Simulation summary

Q: What does r²SCAN give for Cu₂(CH₄N₂S)(CN)₂ (#4)?
A: The elastic constant (C11) is 23.7 GPa, the elastic constant (C12) is 10.8 GPa, the elastic constant (C13) is 13.8 GPa, the elastic constant (C22) is 45.6 GPa, the elastic constant (C23) is 26.9 GPa and the elastic constant (C33) is 44.7 GPa.